Simulation summary

crystal, system, functional, remark, result
substitutional C on the Si site near the interface of nitrided SiO2 on 4H-SiC(11-20), "4H-SiC side of interface 1, depth 3.7 Å, site with 4 C neighbors", HSE06, one site in one model, "total spin moment in charge state -2 0.00 Bohr magnetons; d(C–C), shortest bond of the C atom, q = -2 1.584 Å; q_IAO(C), charge state -2 -0.26 e"
defect complex of an oxygen vacancy and an added nitrogen atom near the a-HfO2/a-SiO2 heterointerface, 1.2 Å from interface 1 on the amorphous HfO2 side, HSE06, one site in one model, "total spin moment in charge state +4 1 Bohr magnetons; d(N–O), shortest bond of the N atom, q = +4 1.282 Å; q_IAO(N), charge state +4 0.11 e; peak single-atom spin from Hirshfeld population analysis, on N, in the +4 charge state 0.55 Bohr magnetons"